Computed values

Compound & Space group & System & Functional & Remark & Result & experimental value \\
\hline
alpha-molybdic anhydride & Pnma & - & DFT-LDA & - & orientationally averaged effective hole mass (harmonic average) 1.620 m₀ & - \\
PtZnGa2Al2 & R3m & neutral Pt-on-Zn antisite, 24-atom cell & GGA-PBE & - & N(E) within ~0.4 eV of EF 0.328 states/eV per atom & - \\
cubic sodium wolframate & - & - & WC & - & heat of formation -2.14 eV/atom & formation enthalpy = -1543.9 kJ/mol \\
In3P2As & P3m1 & - & GGA-PBEsol & - & calculated energy gap between occupied and unoccupied states 0.000 eV & - \\
alpha-quartz SiO2 & P3221 & (0001) surface, 10.9 Å film & MACE-MPA-0 (machine-learned potential) & - & surface energy σ 2.20 J m⁻² & SiO2 (quartz, P3121): mean surface energy = 0.78 J/m² (powder) \\
CaNiZnP₂ & I4̄m2 & Pt substituting for Ni, 1 in every 5 substituted & PET-OMat-S (machine-learned potential) & - & substitution energy -0.11 eV & - \\
VMoN2 & P-3m1 & (10-10) surface, 7.2 Å film & GGA-PBEsol & - & N(E) within ~0.2 eV of EF 0.636 states/eV per atom & - \\
ZrTa3C4 & P21/m & (010) surface, 8.0 Å film & r²SCAN & - & calculated bandgap energy 0.00 eV & - \\
Al₃InGa₂As₆ & P1 & - & GGA-PBEsol & - & conduction-band effective mass 0.06 m₀ & - \\
VMoCo2Si2 & P-4m2 & - & GGA-PBE & - & highest spin moment of any atom 0.074 Bohr magnetons; ΔE_mix vs. F4̄3m VCoSi and F4̄3m MoCoSi -5.028 meV per atom & - \\
ordered Hf₀.₂₅Zr₀.₇₅O₂ & Pmm2 & N substituting for O (site 6 of 6), 1 in every 16 substituted & HSE06@PBE & - & calculated widest gap in the density of states around EF 3.083 eV; calculated energy gap between occupied and unoccupied states 1.530 eV; net spin magnetic moment per cell 1 Bohr magnetons; highest spin moment of any atom 0.228 Bohr magnetons & - \\
Cd₃SeS₂ & Imm2 & (100) surface plane, film 6.3 angstroms in thickness & r2SCAN+D3(BJ) & - & calculated bandgap energy 2.06 eV & - \\
ordered Au₅Sb₀.₅As₀.₅ & R32 & - & GGA-PBE & doubtful: it includes the strain energy of another functional's geometry & heat of formation 0.08 eV/atom & - \\
zirconium(IV) telluride & P3̄m1 & 2D form, 1L & DFT-LDA & - & cleavage energy Ecl 0.35 J m⁻² & - \\
monoclinic yttrium sesquioxide & C2/m & (100) surface plane, film 11.3 angstroms in thickness & GGA-PBE & doubtful: it includes the strain energy of another functional's geometry & surface energy σ 1.17 J m⁻² & Y2O3 (monoclinic, C2/m): mean surface energy = 2.78 J/m² (surface enthalpy) \\
HgCd₂ZnO₄ & P3m1 & - & GGA-PBEsol & - & lattice parameter a 3.467 Å; lattice parameter c 11.70 Å; density ρ 7.562 g cm⁻³; mean nearest-neighbour distance 2.099 Å; closest atom–atom distance 1.924 Å & - \\